| formula | case | theory | remark | base-10 logarithm of the equilibrium fractional coverage of the intact adsorbate at 250 °C, without reactions |
|---|---|---|---|---|
| amorphous Si3N4 with 4.3 NH2 and 4.3 NH per 100 Å² of surface | (tert-butyl)(dimethylamino)dimethylsilane adsorbed, at a gas pressure of 10 Pa, in a 1.16 nm² simulation cell | transition-state theory on rev-vdW-DF2//r2SCAN+rVV10 | not checked against measurements; one patch of a glass that a learned potential made; the slab has a lower form | -9.2 |
| bare Ru(0001) | (2,4-dimethylpentadienyl)(ethylcyclopentadienyl)ruthenium adsorbed on a full inhibitor layer of trimethoxy(propyl)silane (bound by Si(nPr)(OMe)3 → SiC6H15O3* + ½ H2; 1.9 per nm²), less one molecule per cell,, 1.57 nm² cell, gas at 10 Pa | transition-state theory on r2SCAN+rVV10 | not checked against measurements; with estimated vibrations | -0.7 |
| a-SiO2 (4.1 OH/nm²) | AlCl3 adsorbed on a full inhibitor layer of (dimethylamino)trimethylsilane (bound by SiMe3(NMe2) + H* → SiC3H9* + C2H7N; 2.8 per nm²), less one molecule per cell,, at a gas pressure of 10 Pa, in a 1.45 nm² simulation cell | transition-state theory on r2SCAN+rVV10 | not checked against measurements; one patch of a glass that a learned potential made; the slab has a lower form; with estimated vibrations | -0.1 |
| bare W(110) | HfCl4 adsorbed on a full inhibitor layer of hexafluoroacetylacetone (enol) (bound by Hhfac → C5HO2F6* + ½ H2; 2.0 per nm²), 1.48 nm² cell, gas at 10 Pa | transition-state theory on r2SCAN+rVV10 | not checked against measurements; with estimated vibrations | -7.6 |